Simulation summary

Crystal & Space group & Method & Calculated band gap E_g [eV] \\
\hline
BeAg2SnS4 & I-42m & DD-r²SCANH+SOC & 1.8 \\